Computed values

## orthorhombic TaAgS3 [#63], positive charge carriers (holes)
r²SCAN + spin-orbit coupling results
remark: The undoped crystal's own electrons and holes change the coefficient by 10 μV/K or more up to 10¹⁹ per cm³ at 300 K, up to 10²⁰ at 600 K and up to 10²⁰ at 900 K, and the second set's often at heavier doping and lower temperature too. Those values hang on the gap, and on giving electrons and holes the same relaxation time. r2SCAN usually makes a gap too narrow. HSE06 gives these bands a gap of 0.41 eV
Seebeck coefficient α for a doping density of 1e+18/cm³ at 600 K: 32 uV/K
Seebeck coefficient α for a doping density of 1e+19/cm³ at 600 K: 64 uV/K
Seebeck coefficient α for a doping density of 1e+20/cm³ at 600 K: 126 uV/K
Seebeck coefficient α for a doping density of 1e+21/cm³ at 600 K: 49 uV/K

## triclinic GaSe2 [#1], conduction-band electrons
HSE06 + spin-orbit coupling results
Seebeck coefficient α for a doping density of 1e+18/cm³ at 600 K: -573 uV/K
Seebeck coefficient α for a doping density of 1e+19/cm³ at 600 K: -379 uV/K
Seebeck coefficient α for a doping density of 1e+20/cm³ at 600 K: -206 uV/K
Seebeck coefficient α for a doping density of 1e+21/cm³ at 600 K: -85 uV/K

## γ-silver(I) iodide, conduction-band electrons
HSE06 + spin-orbit coupling results
Seebeck coefficient α for a doping density of 1e+18/cm³ at 600 K: -386 uV/K
Seebeck coefficient α for a doping density of 1e+19/cm³ at 600 K: -198 uV/K
Seebeck coefficient α for a doping density of 1e+20/cm³ at 600 K: -64 uV/K

## Y3AgO6 [P-1], holes
r²SCAN + spin-orbit coupling results
remark: The undoped crystal's own electrons and holes change the coefficient by 10 μV/K or more up to 10¹⁸ per cm³ at 900 K, and the second set's often at heavier doping and lower temperature too. Those values hang on the gap, and on giving electrons and holes the same relaxation time. r2SCAN usually makes a gap too narrow. HSE06 gives these bands a gap of 2.47 eV
Seebeck coefficient α for a doping density of 1e+18/cm³ at 600 K: 775 uV/K
Seebeck coefficient α for a doping density of 1e+19/cm³ at 600 K: 577 uV/K
Seebeck coefficient α for a doping density of 1e+20/cm³ at 600 K: 378 uV/K
Seebeck coefficient α for a doping density of 1e+21/cm³ at 600 K: 182 uV/K

## orthorhombic InLiGeO4 [#62], positive charge carriers (holes)
r²SCAN + spin-orbit coupling results
Seebeck coefficient α for a doping density of 1e+18/cm³ at 600 K: 770 uV/K
Seebeck coefficient α for a doping density of 1e+19/cm³ at 600 K: 571 uV/K
Seebeck coefficient α for a doping density of 1e+20/cm³ at 600 K: 374 uV/K
Seebeck coefficient α for a doping density of 1e+21/cm³ at 600 K: 186 uV/K

## orthorhombic WSr3N4 [#31], conduction-band electrons
HSE06 + spin-orbit coupling results
Seebeck coefficient α for a doping density of 1e+18/cm³ at 600 K: -590 uV/K
Seebeck coefficient α for a doping density of 1e+19/cm³ at 600 K: -393 uV/K
Seebeck coefficient α for a doping density of 1e+20/cm³ at 600 K: -202 uV/K
Seebeck coefficient α for a doping density of 1e+21/cm³ at 600 K: -60 uV/K

## monoclinic AgYSrS3 [#12], conduction-band electrons
HSE06 + spin-orbit coupling results
Seebeck coefficient α for a doping density of 1e+18/cm³ at 600 K: -492 uV/K
Seebeck coefficient α for a doping density of 1e+19/cm³ at 600 K: -296 uV/K
Seebeck coefficient α for a doping density of 1e+20/cm³ at 600 K: -124 uV/K

## monoclinic ZrHf2Se6 [#12], positive charge carriers (holes)
r²SCAN + spin-orbit coupling results
remark: The undoped crystal's own electrons and holes change the coefficient by 10 μV/K or more up to 10¹⁸ per cm³ at 600 K and up to 10¹⁹ at 900 K, and the second set's often at heavier doping and lower temperature too. Those values hang on the gap, and on giving electrons and holes the same relaxation time. r2SCAN usually makes a gap too narrow. HSE06 gives these bands a gap of 0.77 eV
Seebeck coefficient α for a doping density of 1e+18/cm³ at 600 K: 282 uV/K
Seebeck coefficient α for a doping density of 1e+19/cm³ at 600 K: 335 uV/K
Seebeck coefficient α for a doping density of 1e+20/cm³ at 600 K: 174 uV/K
Seebeck coefficient α for a doping density of 1e+21/cm³ at 600 K: 62 uV/K

## orthorhombic yttrium tungstate, positive charge carriers (holes)
r²SCAN + spin-orbit coupling results
remark: The holes are so heavy that they may hop rather than move in bands, which the calculation assumes
Seebeck coefficient α for a doping density of 1e+18/cm³ at 600 K: 814 uV/K
Seebeck coefficient α for a doping density of 1e+19/cm³ at 600 K: 615 uV/K
Seebeck coefficient α for a doping density of 1e+20/cm³ at 600 K: 417 uV/K
Seebeck coefficient α for a doping density of 1e+21/cm³ at 600 K: 222 uV/K

## tetragonal GaCd2AgSe4 [#121], positive charge carriers (holes)
HSE06 + spin-orbit coupling results
Seebeck coefficient α for a doping density of 1e+18/cm³ at 600 K: 607 uV/K
Seebeck coefficient α for a doping density of 1e+19/cm³ at 600 K: 411 uV/K
Seebeck coefficient α for a doping density of 1e+20/cm³ at 600 K: 231 uV/K
Seebeck coefficient α for a doping density of 1e+21/cm³ at 600 K: 100 uV/K

## tetragonal SrBaTe4 [#125], positive charge carriers (holes)
r²SCAN + spin-orbit coupling results
remark: The undoped crystal's own electrons and holes change the coefficient by 10 μV/K or more up to 10¹⁸ per cm³ at 600 K and up to 10¹⁹ at 900 K, and the second set's often at heavier doping and lower temperature too. Those values hang on the gap, and on giving electrons and holes the same relaxation time. r2SCAN usually makes a gap too narrow. HSE06 gives these bands a gap of 0.94 eV
Seebeck coefficient α for a doping density of 1e+18/cm³ at 600 K: 423 uV/K
Seebeck coefficient α for a doping density of 1e+19/cm³ at 600 K: 306 uV/K
Seebeck coefficient α for a doping density of 1e+20/cm³ at 600 K: 133 uV/K
Seebeck coefficient α for a doping density of 1e+21/cm³ at 600 K: 45 uV/K

## monoclinic TaAlS4 [#10], conduction-band electrons
HSE06 + spin-orbit coupling results
Seebeck coefficient α for a doping density of 1e+18/cm³ at 600 K: -522 uV/K
Seebeck coefficient α for a doping density of 1e+19/cm³ at 600 K: -377 uV/K
Seebeck coefficient α for a doping density of 1e+20/cm³ at 600 K: -188 uV/K
Seebeck coefficient α for a doping density of 1e+21/cm³ at 600 K: -51 uV/K

## monoclinic Sb2AsSe2 [#12], conduction-band electrons
HSE06 + spin-orbit coupling results
Seebeck coefficient α for a doping density of 1e+18/cm³ at 600 K: -234 uV/K
Seebeck coefficient α for a doping density of 1e+19/cm³ at 600 K: -279 uV/K
Seebeck coefficient α for a doping density of 1e+20/cm³ at 600 K: -132 uV/K
Seebeck coefficient α for a doping density of 1e+21/cm³ at 600 K: -48 uV/K

## trigonal FeMg2BaH8 [#164], conduction-band electrons
HSE06 + spin-orbit coupling results
Seebeck coefficient α for a doping density of 1e+18/cm³ at 600 K: -652 uV/K
Seebeck coefficient α for a doping density of 1e+19/cm³ at 600 K: -454 uV/K
Seebeck coefficient α for a doping density of 1e+20/cm³ at 600 K: -260 uV/K
Seebeck coefficient α for a doping density of 1e+21/cm³ at 600 K: -95 uV/K

## orthorhombic NiTaAs [#62], conduction-band electrons
HSE06 + spin-orbit coupling results
Seebeck coefficient α for a doping density of 1e+18/cm³ at 600 K: 26 uV/K
Seebeck coefficient α for a doping density of 1e+19/cm³ at 600 K: 22 uV/K
Seebeck coefficient α for a doping density of 1e+20/cm³ at 600 K: -19 uV/K
Seebeck coefficient α for a doping density of 1e+21/cm³ at 600 K: -75 uV/K

## Mg2Pt3O8 [C2/m], holes
HSE06 + spin-orbit coupling results
Seebeck coefficient α for a doping density of 1e+18/cm³ at 600 K: 736 uV/K
Seebeck coefficient α for a doping density of 1e+19/cm³ at 600 K: 538 uV/K
Seebeck coefficient α for a doping density of 1e+20/cm³ at 600 K: 341 uV/K
Seebeck coefficient α for a doping density of 1e+21/cm³ at 600 K: 156 uV/K

## orthorhombic Be2Rb2Si2O7 [#34], conduction-band electrons
r²SCAN + spin-orbit coupling results
Seebeck coefficient α for a doping density of 1e+18/cm³ at 600 K: -494 uV/K
Seebeck coefficient α for a doping density of 1e+19/cm³ at 600 K: -298 uV/K
Seebeck coefficient α for a doping density of 1e+20/cm³ at 600 K: -124 uV/K

## rhombohedral GaCdSbSe [#160], conduction-band electrons
HSE06 + spin-orbit coupling results
Seebeck coefficient α for a doping density of 1e+18/cm³ at 600 K: -263 uV/K
Seebeck coefficient α for a doping density of 1e+19/cm³ at 600 K: -109 uV/K

## monoclinic AuAgBaGeSe4 [#5], conduction-band electrons
HSE06 + spin-orbit coupling results
Seebeck coefficient α for a doping density of 1e+18/cm³ at 600 K: -491 uV/K
Seebeck coefficient α for a doping density of 1e+19/cm³ at 600 K: -297 uV/K
Seebeck coefficient α for a doping density of 1e+20/cm³ at 600 K: -134 uV/K
Seebeck coefficient α for a doping density of 1e+21/cm³ at 600 K: -70 uV/K

## Ba2MgB6O12 [R-3], electrons
r²SCAN + spin-orbit coupling results
Seebeck coefficient α for a doping density of 1e+18/cm³ at 600 K: -512 uV/K
Seebeck coefficient α for a doping density of 1e+19/cm³ at 600 K: -316 uV/K
Seebeck coefficient α for a doping density of 1e+20/cm³ at 600 K: -142 uV/K
Seebeck coefficient α for a doping density of 1e+21/cm³ at 600 K: -77 uV/K

## orthorhombic Ag3N5O6 [#36], positive charge carriers (holes)
HSE06 + spin-orbit coupling results
Seebeck coefficient α for a doping density of 1e+18/cm³ at 600 K: 750 uV/K
Seebeck coefficient α for a doping density of 1e+19/cm³ at 600 K: 551 uV/K
Seebeck coefficient α for a doping density of 1e+20/cm³ at 600 K: 354 uV/K
Seebeck coefficient α for a doping density of 1e+21/cm³ at 600 K: 164 uV/K

## rhombohedral potassium beryllium fluoroborate [#167], conduction-band electrons
HSE06 + spin-orbit coupling results
Seebeck coefficient α for a doping density of 1e+18/cm³ at 600 K: -515 uV/K
Seebeck coefficient α for a doping density of 1e+19/cm³ at 600 K: -319 uV/K
Seebeck coefficient α for a doping density of 1e+20/cm³ at 600 K: -142 uV/K

## hexagonal AuYGe [#186], conduction-band electrons
r²SCAN + spin-orbit coupling results
remark: The undoped crystal's own electrons and holes change the coefficient by 10 μV/K or more up to 10²¹ per cm³ at 300 K, up to 10²¹ at 600 K and up to 10²¹ at 900 K, and the second set's often at heavier doping and lower temperature too. Those values hang on the overlap, and on giving electrons and holes the same relaxation time. r2SCAN can close a real gap. HSE06 gives these bands no gap
Seebeck coefficient α for a doping density of 1e+18/cm³ at 600 K: -17 uV/K
Seebeck coefficient α for a doping density of 1e+19/cm³ at 600 K: -19 uV/K
Seebeck coefficient α for a doping density of 1e+20/cm³ at 600 K: -30 uV/K
Seebeck coefficient α for a doping density of 1e+21/cm³ at 600 K: -82 uV/K

## rhombohedral VCu3SeS3 [#160], positive charge carriers (holes)
HSE06 + spin-orbit coupling results
Seebeck coefficient α for a doping density of 1e+18/cm³ at 600 K: 652 uV/K
Seebeck coefficient α for a doping density of 1e+19/cm³ at 600 K: 456 uV/K
Seebeck coefficient α for a doping density of 1e+20/cm³ at 600 K: 270 uV/K
Seebeck coefficient α for a doping density of 1e+21/cm³ at 600 K: 117 uV/K